Sc2Ga3Al3N8 (Pm) by GGA-PBE → computed minimum direct band gap 2.864 eV
Na3Cl2I (P-3m1) by GGA-PBEsol → computed minimum direct band gap 2.846 eV